{"formula": "AlGe4In3O14", "sg": "#166", "xc": "TM", "formation enthalpy [eV/atom]": -1.88}
{"formula": "CdK2SiTe4", "sg": "#121", "xc": "revTPSS", "remark": "doubtful: it includes the strain energy of another functional's geometry", "formation enthalpy [eV/atom]": -0.64}
{"formula": "La2Ru5Si4", "sg": "#69", "xc": "OFR2", "remark": "doubtful: it includes the strain energy of another functional's geometry", "formation enthalpy [eV/atom]": -0.75}
{"formula": "Co2Sc7Se2", "sg": "#44", "xc": "MACE-MPA-0 (machine-learned potential)", "formation enthalpy [eV/atom]": -0.77}
{"formula": "PTeY2", "sg": "#166", "xc": "MACE-MPA-0 (machine-learned potential)", "formation enthalpy [eV/atom]": -1.60}
{"formula": "CdPb4SSe2Te2", "sg": "#8", "xc": "r²SCAN+rVV10", "remark": "doubtful: it includes the strain energy of another functional's geometry", "formation enthalpy [eV/atom]": -0.58}
{"formula": "CuP8SiSn3Zn3", "sg": "#5", "xc": "PBEsol", "formation enthalpy [eV/atom]": -0.16}
{"formula": "Ge5SiTa10", "sg": "#97", "xc": "BEEF-vdW", "remark": "doubtful: it includes the strain energy of another functional's geometry", "formation enthalpy [eV/atom]": -0.36}
{"formula": "Ba2BiO6Sb", "sg": "#12", "xc": "LDA", "remark": "doubtful: it includes the strain energy of another functional's geometry", "formation enthalpy [eV/atom]": -2.34}
{"formula": "Al3BP4", "sg": "#8", "xc": "PBEsol", "formation enthalpy [eV/atom]": -0.39}
{"formula": "CGa2Mn2Sc2", "sg": "#12", "xc": "MACE-MPA-0 (machine-learned potential)", "formation enthalpy [eV/atom]": -0.49}
{"formula": "Mg2Cd3S4Se", "sg": "R3m", "xc": "LDA", "remark": "doubtful: it includes the strain energy of another functional's geometry", "formation enthalpy [eV/atom]": -0.96}